First-principles data

[HSE06 hybrid DFT] La4GePTe2 (P2/m), neutral missing La atom (VLa) (next to 1 Ge, 2 P and 3 Te), 32-atom supercell: density of states N(E) averaged over approximately E_F ± 0.4 eV = 0.158 states/eV per atom
[r2SCAN meta-GGA] MgRhSi2 (magnesium rhodium silicide) (Cmcm), (010) surface, 8.9 Å thick layer: density of states N(E) averaged over approximately E_F ± 0.2 eV = 0.309 states/eV per atom
[r2SCAN meta-GGA] intermetallic BaCuSn (P4/nmm), Sr-on-Ba substitution (SrBa), 1 out of 8: density of states N(E) averaged over approximately E_F ± 0.4 eV = 0.566 states/eV per atom
[GGA-PBEsol] neptunium mononitride(001) slab (Fm-3m), 14.4 Å thick layer: E_vac − E_F = 2.53 eV
[rev-vdW-DF2] intermetallic PtCuAl(11-20) slab (P-3m1), 6.4 Å thick layer (remark: doubtful: it includes the strain energy of another functional's geometry): specific surface energy = 1.56 J/m²
[r2SCAN meta-GGA] ordered Ga0.5Al0.5As0.5Sb0.5 (R3m), Pb-on-Ga substitution (PbGa) (next to 4 As), 1 out of 8: substitution energy E_sub = 1.35 eV
[r2SCAN meta-GGA] CuGaTe2 (P3m1): density of states N(E) averaged over approximately E_F ± 0.2 eV = 0.185 states/eV per atom, average Fermi velocity = 3.050 10⁵ m/s
[r2SCAN meta-GGA] ZnVO3 (zinc vanadium oxide) (Pnma), (001) surface, 5.0 Å thick layer: conduction band minimum below the vacuum level = 4.40 eV
[r2SCAN meta-GGA] Ga4As3Bi (P-43m): lattice constant a = 5.840 Å
[HISS] K2LiScCl6 (potassium lithium scandium chloride) (I4/m), (100) surface, 13.8 Å thick layer: calculated smallest direct gap = 5.694 eV
[HSE06 hybrid DFT] Cs2AuCuSeS (P1): lattice constant a = 5.447 Å, length of lattice vector b = 5.443 Å, length of lattice vector c = 8.174 Å, ρ_calc = 4.632 g/cm3, mean nearest-neighbor separation = 2.687 Å, avg. distance from S to its 2 NNs = 2.250 Å
[HSE06 hybrid DFT] Ag2Ga2TeSe3 (Fmm2): calculated VBM–CBM gap = 0.66 eV
[OFR2] intermetallic Mg3Y2 (P4/mmm), neutral missing Mg atom (VMg) (site 4 of 4), 40-atom supercell: density of states N(E) averaged over approximately E_F ± 0.4 eV = 0.898 states/eV per atom
[r2SCAN meta-GGA] CdC4N2H4Cl2(100) slab (C2/m), 5.8 Å thick layer: conduction band minimum below the vacuum level = 4.10 eV
[r2SCAN meta-GGA] intermetallic Ca3Cu (P4/mmm), Zr-on-Ca substitution (ZrCa) (12-fold site), 1 out of 24: lattice constant a = 3.620 Å, length of lattice vector c = 9.451 Å, avg. dopant–NN distance (12 neighbors) = 3.737 Å, relative change in mean atomic volume = -2.764 %
[r2SCAN+rVV10] GeBiSbTe4 (C2/m): lattice constant a = 27.95 Å, length of lattice vector b = 4.298 Å, length of lattice vector c = 7.458 Å, ρ_calc = 6.804 g/cm3, mean nearest-neighbor separation = 2.988 Å, lattice angle β of the conventional cell = 95.22 °
[r2SCAN meta-GGA] Sc5S2 (scandium sulfide) (C2/c), (100) surface, 14.5 Å thick layer: mean nearest-neighbor separation = 2.571 Å, distance between the top and bottom atomic planes of the slab = 13.17 Å, min. internuclear distance = 2.510 Å
[GGA-PBEsol] intermetallic Fe3Ir8(100) slab (C2/m), 8.1 Å thick layer: density of states N(E) averaged over approximately E_F ± 0.2 eV = 1.310 states/eV per atom, spin polarisation near the Fermi level = -1.48 %, maximum local spin moment = 2.765 Bohr magnetons
[HSE06 hybrid DFT] Zr2V3Ru (P63/mmc), (10-10) surface, 9.0 Å film: calculated VBM–CBM gap = 0.00 eV
[GGA-PBEsol] Sc4O (scandium oxide) (Cmce), (110) surface, 5.6 Å thick layer: calculated VBM–CBM gap = 0.00 eV
[HSE06 hybrid DFT] cobaltic chloride (P-31m), two-dimensional (2D) nanosheet, 2 layers thick: conduction band minimum below the vacuum level = 4.83 eV
[rev-vdW-DF2] ScIn2S4 (C2/m): mean atomic volume = 24.2 Å^3/atom
[r2SCAN+rVV10+SOC] Co2Ni3Si10 (cobalt nickel silicide) (I4/mmm), Sb-on-Si substitution (SbSi) (site 3 of 3), 10% Sb substitution: density of states N(E) averaged over approximately E_F ± 0.4 eV = 0.266 states/eV per atom
[GGA-PBEsol] Hf5Zr2N2 (C2/m), (010) surface, 4.4 Å film: density of states N(E) averaged over approximately E_F ± 0.2 eV = 0.617 states/eV per atom